Simulation summary

formula; symmetry; method; remark; formation enthalpy [eV atom⁻¹]
Nb3W3PtAl; R3; vdW-DF; doubtful: it includes the strain energy of another functional's geometry; -0.1
SiSTe; P2₁/c; LDA; doubtful: it includes the strain energy of another functional's geometry; -0.3